| Formula | Symmetry | Case | Functional | Remark | Average DOS within approximately ±0.4 eV of the Fermi level [states/eV per atom] |
|---|---|---|---|---|---|
| Pt$_7$Cu$_5$ | P4mm, #99 | - | DFT (PBEsol) | - | 1.000 |
| HfTi5C3N3 | P4mm | neutral N vacancy (site 2 of 3), 48-atom cell | r2SCAN meta-GGA | - | 0.305 |
| VRuCoSi$_3$ | R3m, #160 | - | DFT (PBEsol) | - | 0.635 |
| SrNi$_2$Al$_9$ | P6/mmm, #191 | - | DFT-LDA | - | 0.349 |
| B2 RhIn | - | Ni$_{\mathrm{Rh}}$ center, 6.25% Ni substitution | DFT (PBEsol) | - | 0.520 |
| antiperovskite Sc$_3$InN | Pm$\bar{3}$m, #221 | Cd$_{\mathrm{In}}$ center, 1-in-7 replacement | r2SCAN meta-GGA | - | 0.435 |
| NbMoS$_2$Se$_2$ | Pmm2, #25 | - | rVV10 | - | 0.577 |
| Pt$_2$NiCu$_5$ | P$\bar{4}$m2, #115 | - | r2SCAN meta-GGA | doubtful: the cells may be in different spin or electronic states, so their differences needn't come from the stated change | 0.671 |